PBE predicts that B2 YIr (Pm-3m, cubic) has a bulk modulus of 131 GPa.
r2SCAN gives sodium plumbate (Na<sub>2</sub>PbO<sub>3</sub>) (Immm, orthorhombic) a shear modulus of 57 GPa and a Young's modulus of 139 GPa.
a search for the first decomposition (r²SCAN), in part estimated by learned potentials predicts that Co<sub>2</sub>PO<sub>4</sub> (I-42d, tetragonal) has a mass that the first step gives off as O2 of 3.8 %.
PBEsol+U+V (U and V by linear response) predicts that Cu2CoO3 (Pmmn) (element: Cu) has a largest moment of an atom by PBEsol+U+V of 2.57 μB.
HSE06 predicts that MgHfS<sub>3</sub> (R-3, rhombohedral) has a calculated band gap of 2.69 eV.
PBEsol+U gives AlU<sub>3</sub>O<sub>6</sub>(OH)<sub>6</sub> (R-3, rhombohedral) (remark: with a line 100% as strong at 511 cm⁻¹) a strongest infrared line of 3303 cm⁻¹.
r2SCAN predicts that SrBr2 (C2/m) has an energy of formation of -2.40 eV per atom. Experiment gives SrBr2 (P4/n) a formation enthalpy of -171 kcal/mol (298 K).
r²SCAN linear response, mean field gives BiOsO4 (C2/c) (transition: Néel) a mean-field Néel temperature by linear response of 589 K.